bare Ru(0001), tris(tert-butoxy)(hydroxy)silane adsorbed on a full inhibitor layer of (dimethylamino)trimethylsilane (bound by SiMe3(NMe2) → SiC5H14N* + ½ H2; 1.9 per nm²), less one molecule per cell,, 1.57 nm² cell
functional: rev-vdW-DF2//r2SCAN+rVV10
remark: not checked against measurements
molecular adsorption energy, E(surface + molecule) − E(surface) − E(molecule): -0.89 eV

bare TiN(100), MoCl5 adsorbed on a full inhibitor layer of 1-octanethiol (bound by OctSH → C8H17S* + ½ H2; 5.6 per nm²), 1.78 nm² cell
functional: rev-vdW-DF2//r2SCAN+rVV10
remark: not checked against measurements
molecular adsorption energy, E(surface + molecule) − E(surface) − E(molecule): -0.67 eV

amorphous HfO2 with 6.7×10¹⁴ OH/cm², ZrCl4 adsorbed on a full inhibitor layer of butanethiol (bound by BuSH + OH* → C4H9S* + H2O; 3.3 per nm²), less one molecule per cell,, A = 1.19 nm² per cell
functional: optB88-vdW//r2SCAN+rVV10
remark: not checked against measurements; one patch of a glass that a learned potential made
molecular adsorption energy, E(surface + molecule) − E(surface) − E(molecule): -1.72 eV

clean (110) surface of copper, MoCl5 adsorbed, A = 1.08 nm² per cell
functional: optB88-vdW//r2SCAN+rVV10
remark: not checked against measurements
molecular adsorption energy, E(surface + molecule) − E(surface) − E(molecule): -3.86 eV

clean (110) surface of tungsten, bis(acetylacetonato)dioxomolybdenum adsorbed on a full inhibitor layer of acetic acid (bound by AcOH → C2H3O2* + ½ H2; 7.4 per nm²), less one molecule per cell,, A = 1.48 nm² per cell
functional: rev-vdW-DF2//r2SCAN+rVV10
remark: not checked against measurements
molecular adsorption energy, E(surface + molecule) − E(surface) − E(molecule): -0.63 eV

amorphous SiO2 with 4.1 OH per nm², bis(ethylcyclopentadienyl)ruthenium adsorbed on a full inhibitor layer of benzoic acid (bound by PhCOOH + OH* → C7H5O2* + H2O; 3.4 per nm²), 1.45 nm² cell
functional: r2SCAN+rVV10
remark: not checked against measurements; one patch of a glass that a learned potential made; the slab has a lower form
molecular adsorption energy, E(surface + molecule) − E(surface) − E(molecule): -0.82 eV